Calculated properties

compound & symmetry & system & functional & principal ¹⁴N hyperfine value (smallest in size) [MHz] & principal ¹⁴N hyperfine value (middle in size) [MHz] & principal ¹⁴N hyperfine value (largest in size) [MHz] & core-polarization part of the isotropic ¹⁴N hyperfine coupling [MHz] \\
\hline
wurtzite AlN & P63mc & Ti on Al's site next to Zn on Al's site, charge +1, spin 1/2, about Cs symmetry, nucleus: N with 3 Al at 1.85 to 1.88 Å and 1 Zn at 1.95 Å, 3.29 Å from the atom with the most spin, mean of 2 alike & HSE06 & -0.79 & -0.85 & 10.0 & -3.52 \\